HSEsol gives Cl24 K10 Pd5 (P4mm) a calculated least direct gap of 1.90 eV, a density of 2.74 g/cm³ and an energy above competing phases of 11 meV/atom.